Computed values

- Pt2Se3S in #10: BEEF-vdW (remark: doubtful: it relaxed to a cell whose proportions differ from the given one's by over 8%) E_mix (ref. PtS2 and PtSe2, both R-3m) 6.433 meV/atom